Relaxed structures from a DFT study of a Si dangling bond (backed by two Si and one Ge) near the interface of HfO2/SiO2 on Si0.75Ge0.25(001) strained to Si

They can include metastable forms and reference structures, such as a clean host or a free molecule. Learned potentials proposed many of the starting structures, and made any amorphous part.

A reaction's end (Ge22H6Hf33O130Si100), relaxed in r2SCAN:
291
Lattice="10.8885 0 0 0 10.8885 0 1.0626 -0.3853 38.1647" pbc="T T T"
O 2.842 2.77 0.078
O 8.31 8.14 0.125
Si 4.048 3.867 0.221
Si 9.476 9.275 0.199
Si 1.594 1.753 0.326
Si 1.998 7.062 0.293
Si 4.069 9.393 0.276
Si 7.205 6.984 0.399
Si 7.503 1.806 0.485
Si 9.143 3.576 0.483
Ge 2.827 0.061 1.538
Si 0.243 8.143 1.497
Si 8.515 0.056 1.633
Si 5.677 2.779 1.605
Si 3.071 5.511 1.636
Ge 5.587 8.185 1.626
Ge 8.303 5.394 1.73
Ge 0.066 2.759 1.762
Si 4.293 1.38 2.934
Ge 1.557 4.216 2.993
Si 9.807 6.795 2.958
Si 1.519 9.527 2.966
Ge 7.019 9.618 2.965
Si 6.915 4.096 3.13
Si 4.335 6.811 3.107
Si 9.766 1.298 3.172
Ge 8.401 8.165 4.343
Si 5.612 0.046 4.368
Ge 2.931 2.741 4.352
Si 8.344 2.718 4.423
Si 0.201 5.513 4.43
Si 2.91 8.205 4.365
Si 0.258 -0.041 4.465
Si 5.65 5.477 4.51
Si 6.974 1.372 5.748
Si 1.587 1.372 5.798
Si 4.257 4.11 5.78
Si 9.733 4.101 5.774
Si 7.04 6.836 5.819
Si 1.565 6.859 5.75
Si 9.739 9.525 5.769
Si 4.284 9.553 5.763
Ge 8.354 0.009 7.131
Ge 5.609 2.721 7.139
Si 2.964 0.047 7.16
Si 0.207 2.737 7.153
Ge 2.904 5.487 7.155
Si 8.408 5.478 7.165
Si 5.655 8.2 7.159
Ge 11.067 8.153 7.165
Si 9.733 1.377 8.52
Si 1.541 4.11 8.541
Ge 6.996 4.124 8.533
Si 4.313 6.825 8.54
Ge 1.567 9.573 8.536
Si 4.29 1.375 8.582
Si 9.722 6.804 8.594
Si 7.006 9.541 8.555
Si 5.687 0.03 9.928
Si 11.034 0.008 9.904
Ge 8.355 2.706 9.944
Si 2.944 2.798 9.895
Si 5.628 5.472 9.937
Si 11.094 5.452 9.944
Si 8.357 8.189 9.936
Ge 2.958 8.18 9.951
Si 1.548 1.402 11.128
Si 9.7 4.119 11.279
Si 1.558 6.809 11.324
Si 6.98 6.832 11.279
Si 9.692 9.549 11.345
Si 4.369 9.564 11.286
Si 6.997 1.347 11.389
Si 4.304 4.118 11.351
Ge 2.954 0.113 12.504
Ge 11.051 2.663 12.543
Si 2.973 5.535 12.702
Ge 8.333 5.484 12.685
Ge 5.675 8.183 12.745
Si 11.09 8.184 12.676
Si 8.332 -0.021 12.79
Si 5.655 2.735 12.754
Ge 1.556 4.076 13.886
Si 1.64 9.598 13.867
Si 4.281 1.338 14.074
Si 9.76 1.323 14.063
Si 6.984 4.107 14.146
Si 9.736 6.857 14.078
Si 4.233 6.904 14.193
Ge 7.029 9.521 14.335
Si 2.632 2.505 15.233
Si 10.911 5.219 15.231
Si 0.538 0.177 15.291
Si 8.703 2.976 15.315
Si 3.249 8.768 15.347
Si 5.049 10.412 15.379
Si 5.843 5.747 15.451
Si 8.242 7.84 15.628
O 1.563 1.373 15.739
O 9.809 4.108 15.797
O 7.056 6.752 15.891
H 0.785 5.835 16.337
O 8.151 2.209 16.649
O 3.051 3.305 16.583
O 11.173 10.244 16.694
H 5.309 -0.053 16.78
O 2.46 8.648 16.817
O 5.146 5.357 16.872
O 8.88 8.095 17.127
Si 1.262 9.366 17.67
Si 2.559 3.405 18.12
O 6.435 3.468 18.118
Si 7.86 2.693 18.165
O 1.045 4.022 18.212
O 10.004 5.928 18.164
Si 5.309 4.617 18.291
Si 9.768 7.517 18.366
O 11.205 8.261 18.381
O 9.207 3.486 18.637
O 2.592 1.937 18.76
O 3.807 4.22 18.797
Si 10.478 4.508 18.803
O 1.954 10.275 18.817
H 4.765 1.118 18.939
H 5.055 0.438 18.967
O 7.558 1.437 19.108
O 5.953 5.551 19.45
Si 2.016 0.757 19.68
O 8.996 7.755 19.802
O 11.387 1.234 20.037
O 6.678 10.037 20.153
Si 7.528 0.523 20.427
O 10.711 4.727 20.378
O 9.1 0.2 20.709
O 2.87 0.574 21.035
Si 6.385 5.163 20.966
Si 10.375 1.004 21.248
O 7.827 4.503 21.244
Si 9.192 7.982 21.4
Hf 5.998 8.769 21.48
O 5.275 4.136 21.593
O 6.383 6.636 21.67
O 7.015 1.23 21.778
O 3.246 5.74 21.826
O 10.364 8.937 21.773
Hf 9.714 4.447 21.993
O 4.142 8.21 22.04
O 10.032 2.4 22.078
O 9.315 6.561 22.236
O 7.852 8.55 22.235
O 2.836 3.129 22.328
O 1.544 7.678 22.321
Si 3.881 4.347 22.352
O 11.07 0.27 22.516
Si 3.009 7.167 22.534
O 5.393 10.253 22.733
Hf 3.123 1.02 22.943
O 11.289 4.802 23.309
Hf 0.694 9.216 23.3
Hf 7.58 6.617 23.497
O 2.588 9.937 23.451
Hf 6.563 0.841 23.678
O 4.881 1.937 23.738
O 1.587 1.804 23.914
O 3.836 4.581 24.011
O 6.464 4.988 23.98
Hf 10.431 1.525 24.136
O 8.856 4.846 24.112
O 8.4 1.957 24.158
O 3.344 7.189 24.209
O 5.876 7.598 24.198
Hf 1.841 3.817 24.339
Hf 4.436 9.18 24.289
O 11.459 7.81 24.831
Hf 10.426 6.014 24.899
O 8.729 7.433 24.949
O 10.633 10.582 24.902
O 6.213 10.137 25.046
Hf 5.035 5.906 25.144
O 3.707 0.319 25.225
Hf 7.496 3.586 25.171
O 10.989 3.065 25.425
O 1.376 5.464 25.633
O 6.569 1.659 25.694
Hf 4.531 2.181 25.876
O 2.71 2.999 26.066
O 5.582 3.995 26.092
Hf 2.154 7.3 26.175
O 3.712 8.756 26.192
O 6.695 6.257 26.481
O 3.757 6.006 26.67
O 8.597 9.751 26.68
O 9.784 5.977 26.773
Hf 6.814 -0.26 26.909
Hf 8.293 7.569 26.944
O 1.449 0.759 27.013
O 1.278 9.103 27.032
Hf 10.515 10.399 26.955
O 7.99 3.74 27.062
Hf 3.014 10.458 27.066
O 9.916 1.434 27.187
Hf 0.934 2.699 27.321
O 4.685 0.878 27.512
O 6.486 8.803 27.713
Hf 6.504 4.899 28.049
O 1.942 6.887 28.234
O 9.97 7.93 28.178
O 7.259 1.118 28.343
O 10.382 3.895 28.362
Hf 8.87 2.477 28.534
O 2.233 3.776 28.482
O 4.897 3.657 28.616
Hf 3.377 5.454 28.655
O 8.017 6.157 28.707
Hf 9.949 5.837 28.911
O 5.221 6.374 29.006
O 2.766 9.704 29.03
O 10.612 10.317 29.036
Hf 0.83 8.494 29.139
Hf 5.591 1.864 29.358
O 0.916 1.851 29.507
Hf 5.76 8.314 29.545
O 7.293 3.452 29.558
O 5.405 10.471 29.819
O 3.722 1.492 30.053
O 11.062 6.92 30.273
O 9.269 1.863 30.43
Hf 2.35 2.952 30.36
O 2.9 5.096 30.541
O 7.377 8.19 30.522
Hf 10.892 0.474 30.745
Hf 3.603 10.348 30.679
O 9.529 4.651 30.892
O 4.398 8.454 31.046
O 0.911 9.345 31.047
O 5.843 2.49 31.393
Hf 7.92 3.226 31.549
O 1.94 0.84 31.758
O 1.045 3.672 31.81
Si 10.566 4.488 32.111
Si 7.702 8.389 32.092
O 3.492 3.362 32.23
O 7.064 4.913 32.223
Hf 11.155 7.852 32.299
O 9.872 0.079 32.435
O 2.383 7.195 32.416
O 9.162 7.826 32.36
O 7.453 9.936 32.465
Hf 2.504 5.167 32.616
Si 4.825 2.584 32.669
O 7.795 1.69 32.784
O 11.224 5.796 32.78
O 6.49 7.574 32.906
O 3.204 9.821 32.857
O 4.256 1.099 33.038
Si 8.398 0.23 33.077
Si 2.742 0.459 33.146
O 4.714 5.926 33.093
Hf 4.045 7.934 33.115
O 9.742 3.57 33.208
Si 6.364 5.921 33.239
O 5.434 3.305 34
O 11.189 8.709 34.088
O 1.916 0.766 34.463
O 2.428 5.173 34.578
O 8.25 0.047 34.7
O 7.176 5.823 34.652
Si 9.966 3.419 34.87
O 3.406 7.587 34.972
O 11.494 2.871 35.204
O 8.774 2.491 35.41
O 9.627 4.899 35.411
O 9.25 7.455 35.392
O 3.477 2.532 35.477
Si 5.104 2.785 35.527
Si 10.748 8.124 35.518
Si 1.944 1.951 35.581
Si 8.479 6.046 35.608
Si 2.428 6.426 35.598
Si 7.792 1.223 35.709
O 6.18 1.55 35.663
O 11.81 6.958 35.879
O 5.439 3.782 36.777
O 10.809 9.2 36.765
O 1.849 1.264 37.044
O 2.838 5.854 37.067
O 7.866 5.972 37.111
O 8.116 0.759 37.213
H 5.784 9.581 37.234
H 10.705 3.627 37.33
O 4.016 7.911 37.966

A reaction's end (Ge22H6Hf33O130Si100), relaxed in HSE06:
291
Lattice="10.8885 0 0 0 10.8885 0 1.0626 -0.3853 38.1647" pbc="T T T"
O 2.845 2.757 0.107
Si 4.048 3.853 0.237
O 8.315 8.133 0.156
Si 9.479 9.265 0.213
Si 1.599 1.74 0.342
Si 2.001 7.062 0.3
Si 4.07 9.39 0.292
Si 7.206 6.981 0.414
Si 7.498 1.797 0.506
Si 9.133 3.561 0.507
Si 0.247 8.135 1.51
Si 8.516 0.046 1.644
Ge 2.829 0.053 1.56
Si 5.675 2.771 1.625
Si 3.07 5.505 1.641
Ge 5.586 8.178 1.641
Ge 8.301 5.386 1.747
Ge 0.064 2.748 1.774
Si 4.296 1.372 2.951
Ge 1.556 4.212 2.998
Si 9.812 6.787 2.967
Si 1.518 9.517 2.981
Ge 7.019 9.612 2.976
Si 6.912 4.088 3.146
Si 4.334 6.8 3.117
Si 9.765 1.286 3.183
Ge 8.403 8.156 4.349
Si 5.613 0.039 4.38
Ge 2.93 2.736 4.359
Si 8.346 2.71 4.429
Si 0.201 5.504 4.438
Si 2.912 8.196 4.373
Si 5.649 5.47 4.521
Si 0.258 10.839 4.476
Si 1.587 1.366 5.805
Si 6.976 1.366 5.754
Si 4.255 4.104 5.787
Si 9.734 4.093 5.779
Si 7.042 6.829 5.826
Si 1.566 6.851 5.755
Si 4.285 9.545 5.77
Si 9.74 9.516 5.776
Ge 8.355 0.001 7.135
Ge 5.61 2.716 7.143
Si 2.967 0.042 7.163
Si 0.208 2.731 7.157
Ge 2.904 5.481 7.161
Si 8.41 5.471 7.168
Ge 11.068 8.145 7.169
Si 5.657 8.194 7.164
Si 9.737 1.369 8.522
Si 1.54 4.103 8.546
Ge 6.998 4.119 8.536
Si 4.317 6.819 8.541
Ge 1.57 9.567 8.537
Si 4.292 1.369 8.584
Si 9.723 6.795 8.597
Si 7.007 9.534 8.559
Si 5.69 0.027 9.928
Si 11.035 0.001 9.903
Ge 8.357 2.698 9.944
Si 2.947 2.793 9.894
Si 11.095 5.445 9.945
Si 5.63 5.468 9.937
Si 8.359 8.181 9.936
Ge 2.963 8.175 9.95
Si 1.551 1.394 11.12
Si 4.308 4.113 11.348
Si 9.701 4.113 11.278
Si 1.56 6.805 11.319
Si 6.982 6.828 11.277
Si 9.694 9.542 11.342
Si 4.374 9.561 11.282
Si 6.999 1.341 11.391
Ge 2.957 0.107 12.497
Ge 11.055 2.655 12.534
Si 2.98 5.536 12.692
Ge 8.329 5.474 12.683
Ge 5.683 8.188 12.74
Si 11.093 8.178 12.669
Si 8.336 -0.028 12.786
Si 5.657 2.731 12.752
Ge 1.564 4.073 13.868
Si 1.643 9.591 13.861
Si 4.285 1.33 14.066
Si 9.766 1.313 14.052
Si 9.739 6.848 14.065
Si 6.98 4.101 14.15
Si 4.238 6.909 14.179
Ge 7.037 9.518 14.338
Si 2.637 2.501 15.218
Si 10.911 5.206 15.212
Si 0.545 0.174 15.281
Si 8.706 2.961 15.304
Si 3.258 8.77 15.335
Si 5.842 5.757 15.442
Si 5.053 10.413 15.379
Si 8.254 7.83 15.619
O 1.564 1.374 15.713
O 9.807 4.098 15.765
O 7.063 6.75 15.876
H 0.781 5.809 16.326
O 8.18 2.19 16.645
O 3.052 3.295 16.569
O 11.197 10.249 16.69
H 5.29 -0.051 16.789
O 2.485 8.659 16.813
O 5.125 5.41 16.866
O 8.903 8.069 17.113
Si 1.282 9.371 17.664
O 6.474 3.535 18.018
Si 7.868 2.72 18.14
Si 2.586 3.377 18.112
O 1.071 3.985 18.234
O 10.054 5.922 18.162
Si 5.317 4.632 18.259
Si 9.797 7.507 18.354
O 11.226 8.261 18.361
O 9.224 3.489 18.619
O 2.668 1.904 18.74
O 3.828 4.209 18.771
Si 10.505 4.496 18.804
O 1.967 10.269 18.823
O 7.477 1.52 19.119
H 5.098 8.486 19.24
O 5.945 5.54 19.445
H 4.996 7.773 19.477
Si 2.059 0.756 19.679
O 9.022 7.753 19.782
O 11.445 1.26 20.048
O 6.667 10.111 20.134
Si 7.532 0.573 20.414
O 10.707 4.717 20.377
O 9.12 0.267 20.616
O 2.921 0.573 21.023
Si 6.366 5.169 20.968
Si 10.389 1.032 21.221
O 7.808 4.522 21.252
Si 9.178 7.984 21.382
Hf 5.969 8.792 21.411
O 5.256 4.148 21.593
O 6.344 6.645 21.658
O 7.062 1.24 21.796
O 3.244 5.765 21.834
O 10.331 8.943 21.792
Hf 9.701 4.461 21.992
O 10.033 2.413 22.065
O 4.149 8.232 22.114
O 9.294 6.569 22.222
O 7.816 8.546 22.172
O 2.829 3.149 22.33
O 1.549 7.707 22.312
Si 3.869 4.365 22.357
O 11.043 0.277 22.497
Si 3.001 7.182 22.556
O 5.405 10.259 22.717
Hf 3.12 1.031 22.94
O 11.266 4.81 23.311
Hf 0.685 9.234 23.297
O 2.577 9.96 23.448
Hf 7.554 6.629 23.481
Hf 6.561 0.845 23.675
O 4.873 1.935 23.729
O 1.573 1.82 23.889
O 3.826 4.593 24.011
O 6.456 5 23.987
Hf 10.425 1.54 24.117
O 8.841 4.859 24.102
O 8.396 1.977 24.166
O 3.325 7.19 24.223
O 5.867 7.59 24.227
Hf 1.828 3.829 24.341
Hf 4.441 9.18 24.267
O 11.447 7.822 24.823
Hf 10.408 6.029 24.892
O 8.708 7.43 24.939
O 10.628 10.605 24.895
O 6.208 10.147 25.041
O 3.699 0.333 25.224
Hf 7.487 3.6 25.176
Hf 5.028 5.905 25.16
O 10.989 3.062 25.421
O 1.357 5.478 25.623
O 6.558 1.669 25.68
Hf 4.521 2.182 25.865
O 2.699 3.004 26.056
O 5.572 3.999 26.095
Hf 2.144 7.31 26.172
O 3.694 8.771 26.174
O 6.686 6.256 26.497
O 3.741 6.017 26.676
O 8.596 9.757 26.677
O 9.767 5.988 26.767
Hf 6.813 -0.254 26.904
Hf 8.287 7.57 26.941
Hf 10.515 10.417 26.949
O 1.445 0.765 27.015
O 1.269 9.112 27.032
O 7.973 3.742 27.071
Hf 3.009 10.462 27.063
O 9.919 1.446 27.201
Hf 0.927 2.703 27.321
O 4.681 0.888 27.505
O 6.491 8.816 27.719
Hf 6.5 4.907 28.063
O 1.932 6.893 28.231
O 9.964 7.923 28.179
O 7.249 1.127 28.335
O 10.373 3.903 28.361
Hf 8.861 2.485 28.537
O 2.229 3.777 28.483
O 4.897 3.67 28.634
Hf 3.368 5.46 28.656
O 8.014 6.163 28.711
Hf 9.945 5.848 28.906
O 5.207 6.388 29.01
O 2.763 9.707 29.028
O 10.611 10.318 29.029
Hf 0.822 8.5 29.134
Hf 5.585 1.867 29.361
O 0.912 1.857 29.52
Hf 5.76 8.327 29.55
O 7.288 3.451 29.57
O 5.394 10.476 29.81
O 3.72 1.497 30.058
O 11.053 6.927 30.272
O 9.257 1.856 30.426
Hf 2.348 2.959 30.363
O 2.885 5.094 30.54
O 7.371 8.212 30.533
Hf 10.884 0.473 30.741
Hf 3.596 10.355 30.68
O 9.535 4.632 30.917
O 0.898 9.346 31.042
O 4.404 8.472 31.055
O 5.848 2.479 31.405
Hf 7.921 3.225 31.558
O 1.939 0.833 31.762
O 1.058 3.672 31.826
Si 10.577 4.479 32.13
Si 7.709 8.398 32.099
O 3.505 3.374 32.222
O 7.068 4.907 32.246
Hf 11.156 7.851 32.3
O 9.875 0.084 32.437
O 2.393 7.2 32.42
O 9.167 7.835 32.356
O 7.462 9.94 32.486
Hf 2.511 5.173 32.618
Si 4.824 2.584 32.673
O 7.812 1.694 32.796
O 11.236 5.797 32.774
O 6.504 7.577 32.912
O 3.208 9.827 32.86
O 4.245 1.106 33.041
Si 8.409 0.235 33.088
O 4.73 5.941 33.105
Hf 4.052 7.94 33.12
Si 2.738 0.46 33.15
O 9.772 3.57 33.24
Si 6.377 5.929 33.251
O 5.424 3.295 34.012
O 11.183 8.698 34.095
O 1.916 0.77 34.467
O 2.439 5.189 34.58
O 8.264 0.052 34.711
O 7.187 5.833 34.664
Si 9.982 3.415 34.898
O 3.418 7.597 34.977
O 11.508 2.867 35.243
O 8.796 2.481 35.431
O 9.626 4.889 35.44
O 9.263 7.444 35.411
O 3.484 2.513 35.498
Si 5.108 2.771 35.539
Si 10.757 8.119 35.529
Si 1.953 1.938 35.599
Si 8.485 6.043 35.626
Si 2.443 6.437 35.6
Si 7.805 1.222 35.721
O 6.195 1.548 35.666
O 11.828 6.966 35.887
O 5.44 3.757 36.796
O 10.811 9.187 36.782
O 1.866 1.24 37.057
O 2.849 5.866 37.071
O 7.867 5.977 37.125
O 8.112 0.764 37.229
H 5.785 9.58 37.253
H 10.687 3.61 37.352
O 4.013 7.916 37.986

A reaction's end (Ge22H6Hf33O130Si100), relaxed in HSE06:
291
Lattice="10.8885 0 0 0 10.8885 0 1.0626 -0.3853 38.1647" pbc="T T T"
O 2.84 2.752 0.106
Si 4.043 3.848 0.24
O 8.31 8.128 0.155
Si 9.474 9.26 0.216
Si 1.593 1.735 0.341
Si 1.995 7.056 0.3
Si 4.063 9.384 0.292
Si 7.201 6.976 0.415
Si 7.492 1.792 0.506
Si 9.127 3.556 0.508
Si 0.241 8.128 1.511
Ge 2.822 0.047 1.559
Si 8.508 0.04 1.644
Si 5.669 2.764 1.626
Si 3.063 5.499 1.642
Ge 5.579 8.172 1.641
Ge 8.294 5.38 1.748
Ge 0.058 2.741 1.774
Si 4.289 1.365 2.95
Ge 1.549 4.204 2.999
Si 9.805 6.779 2.968
Si 1.511 9.511 2.981
Ge 7.012 9.605 2.977
Si 6.906 4.081 3.146
Si 4.327 6.793 3.118
Si 9.758 1.28 3.183
Ge 8.395 8.148 4.349
Si 5.605 0.031 4.38
Ge 2.922 2.728 4.359
Si 8.338 2.703 4.43
Si 0.193 5.496 4.439
Si 2.904 8.189 4.373
Si 5.641 5.462 4.521
Si 0.25 10.831 4.476
Si 1.58 1.358 5.805
Si 6.967 1.358 5.754
Si 4.248 4.095 5.787
Si 9.726 4.085 5.78
Si 1.558 6.843 5.755
Si 7.034 6.82 5.825
Si 4.277 9.537 5.77
Si 9.732 9.507 5.776
Ge 8.346 -0.008 7.134
Ge 5.601 2.706 7.143
Si 2.958 0.033 7.163
Si 0.2 2.722 7.157
Ge 2.894 5.471 7.16
Si 8.402 5.462 7.169
Ge 11.06 8.135 7.169
Si 5.649 8.184 7.163
Si 9.728 1.359 8.52
Si 1.531 4.093 8.546
Ge 6.991 4.108 8.537
Si 4.309 6.808 8.539
Ge 1.561 9.558 8.538
Si 4.282 1.36 8.585
Si 9.714 6.786 8.598
Si 6.998 9.524 8.559
Si 5.681 0.017 9.928
Si 11.025 -0.009 9.902
Ge 8.349 2.685 9.944
Si 2.935 2.782 9.896
Si 11.084 5.434 9.945
Si 5.62 5.456 9.935
Ge 2.954 8.164 9.947
Si 8.35 8.172 9.936
Si 1.537 1.385 11.123
Si 4.299 4.102 11.347
Si 9.692 4.099 11.279
Si 1.552 6.794 11.317
Si 6.972 6.816 11.274
Si 9.685 9.534 11.342
Si 4.364 9.55 11.279
Si 6.991 1.328 11.392
Ge 2.944 0.094 12.495
Ge 11.042 2.643 12.544
Si 2.969 5.524 12.691
Ge 8.315 5.458 12.679
Ge 5.673 8.178 12.735
Si 11.085 8.168 12.665
Si 8.327 -0.039 12.792
Si 5.647 2.718 12.75
Ge 1.56 4.058 13.874
Si 1.631 9.582 13.863
Si 4.277 1.314 14.06
Si 9.751 1.304 14.067
Si 9.735 6.829 14.05
Si 6.965 4.089 14.151
Si 4.225 6.901 14.171
Ge 7.029 9.496 14.336
Si 2.637 2.486 15.221
Si 10.905 5.196 15.21
Si 0.538 0.164 15.288
Si 8.691 2.961 15.317
Si 3.248 8.759 15.334
Si 5.825 5.749 15.437
Si 5.045 10.397 15.373
Si 8.254 7.799 15.607
O 1.559 1.364 15.717
O 9.797 4.095 15.77
O 7.058 6.728 15.866
H 0.77 5.807 16.324
O 3.064 3.276 16.572
O 8.161 2.214 16.671
O 11.195 10.239 16.697
H 5.271 -0.059 16.781
O 2.48 8.651 16.812
O 5.1 5.42 16.861
O 8.921 8.007 17.098
H 7.904 -0.096 17.19
H 8.082 10.133 17.479
Si 1.283 9.362 17.669
O 6.495 3.601 18.037
Si 2.602 3.365 18.116
Si 7.862 2.749 18.169
O 1.085 3.965 18.238
O 10.074 5.899 18.178
Si 5.311 4.672 18.267
Si 9.809 7.481 18.355
O 11.228 8.25 18.367
O 9.243 3.472 18.647
O 2.685 1.893 18.749
O 3.834 4.208 18.777
Si 10.527 4.477 18.819
O 1.963 10.262 18.829
O 7.426 1.569 19.159
O 5.923 5.595 19.449
Si 2.063 0.748 19.682
O 9.023 7.741 19.779
O 0.562 1.261 20.052
O 6.65 10.103 20.135
Si 7.519 0.572 20.413
O 10.735 4.707 20.391
O 9.114 0.274 20.58
O 2.921 0.569 21.032
Si 6.369 5.203 20.959
Si 10.377 1.033 21.209
O 7.813 4.549 21.231
Si 9.193 7.987 21.376
Hf 5.989 8.814 21.454
O 5.27 4.174 21.594
O 6.365 6.671 21.665
O 7.075 1.212 21.817
O 3.239 5.769 21.83
O 10.354 8.945 21.762
Hf 9.699 4.464 21.986
O 4.149 8.238 22.045
O 10.019 2.414 22.055
O 9.308 6.577 22.227
O 7.846 8.565 22.186
O 2.85 3.152 22.332
O 1.552 7.714 22.309
Si 3.879 4.379 22.355
O 11.017 0.277 22.494
Si 3.011 7.198 22.532
O 5.404 10.267 22.742
Hf 3.133 1.04 22.939
O 11.265 4.806 23.31
Hf 0.689 9.24 23.287
O 2.583 9.965 23.447
Hf 7.566 6.64 23.483
Hf 6.572 0.85 23.699
O 4.886 1.943 23.742
O 1.574 1.823 23.872
O 3.83 4.61 24.009
O 6.461 5.016 23.986
Hf 10.426 1.547 24.108
O 8.843 4.869 24.103
O 8.398 1.991 24.172
O 3.341 7.218 24.205
O 5.872 7.612 24.211
Hf 1.835 3.833 24.333
Hf 4.435 9.197 24.288
O 11.452 7.832 24.817
Hf 10.415 6.036 24.887
O 8.717 7.443 24.942
O 10.631 10.616 24.895
O 6.212 10.155 25.06
O 3.705 0.334 25.229
Hf 7.49 3.614 25.178
Hf 5.033 5.922 25.151
O 10.998 3.065 25.418
O 1.366 5.487 25.613
O 6.567 1.679 25.696
Hf 4.529 2.191 25.873
O 2.705 3.008 26.048
O 5.575 4.011 26.091
Hf 2.146 7.318 26.169
O 3.699 8.775 26.187
O 6.69 6.267 26.491
O 3.744 6.028 26.668
O 8.601 9.766 26.684
O 9.778 5.996 26.764
Hf 6.817 -0.248 26.921
Hf 8.293 7.579 26.942
Hf 10.52 10.428 26.948
O 1.451 0.773 27.018
O 1.272 9.119 27.033
O 7.977 3.753 27.073
Hf 3.012 10.469 27.073
O 9.924 1.456 27.205
Hf 0.929 2.71 27.317
O 4.685 0.894 27.51
O 6.5 8.818 27.725
Hf 6.503 4.916 28.059
O 1.931 6.897 28.225
O 9.966 7.929 28.182
O 7.255 1.136 28.347
O 10.38 3.912 28.361
Hf 8.866 2.496 28.542
O 2.236 3.78 28.477
O 4.902 3.674 28.626
Hf 3.368 5.466 28.65
O 8.017 6.17 28.706
Hf 9.95 5.855 28.906
O 5.208 6.392 29.006
O 2.764 9.713 29.034
O 10.615 10.324 29.028
Hf 0.823 8.507 29.136
Hf 5.589 1.878 29.364
O 0.914 1.864 29.52
O 7.29 3.461 29.571
Hf 5.762 8.328 29.553
O 5.398 10.477 29.808
O 3.725 1.503 30.059
O 11.057 6.931 30.272
O 9.261 1.865 30.429
Hf 2.35 2.965 30.361
O 2.887 5.099 30.534
O 7.372 8.208 30.537
Hf 10.886 0.479 30.742
Hf 3.603 10.36 30.683
O 9.537 4.639 30.916
O 0.895 9.351 31.044
O 4.407 8.476 31.057
O 5.849 2.487 31.406
Hf 7.923 3.232 31.56
O 1.941 0.837 31.761
O 1.059 3.678 31.823
Si 10.579 4.485 32.129
Si 7.709 8.4 32.102
O 3.506 3.381 32.22
O 7.069 4.914 32.246
Hf 11.156 7.856 32.303
O 9.875 0.089 32.436
O 2.394 7.206 32.421
O 9.168 7.838 32.359
O 7.463 9.944 32.482
Hf 2.512 5.179 32.616
Si 4.824 2.591 32.674
O 7.811 1.698 32.794
O 11.237 5.802 32.774
O 6.504 7.582 32.918
O 3.21 9.832 32.86
O 4.245 1.112 33.038
Si 8.408 0.239 33.086
Si 2.738 0.465 33.15
O 4.729 5.945 33.103
Hf 4.052 7.944 33.124
O 9.772 3.574 33.237
Si 6.376 5.933 33.253
O 5.422 3.3 34.014
O 11.182 8.701 34.098
O 1.915 0.773 34.465
O 2.439 5.19 34.576
O 8.262 0.053 34.708
O 7.184 5.834 34.666
Si 9.981 3.417 34.896
O 3.417 7.597 34.979
O 11.506 2.869 35.24
O 8.794 2.482 35.427
O 9.624 4.89 35.438
O 9.261 7.445 35.411
O 3.482 2.514 35.496
Si 5.106 2.772 35.539
Si 10.755 8.119 35.53
Si 1.951 1.939 35.599
Si 8.483 6.043 35.627
Si 2.441 6.436 35.6
Si 7.803 1.223 35.719
O 6.193 1.549 35.662
O 11.825 6.965 35.884
O 5.437 3.755 36.798
O 10.809 9.184 36.786
O 1.862 1.239 37.055
O 2.844 5.861 37.069
O 7.864 5.974 37.124
O 8.11 0.763 37.226
H 5.778 9.573 37.252
H 10.68 3.603 37.351
O 4.007 7.909 37.986
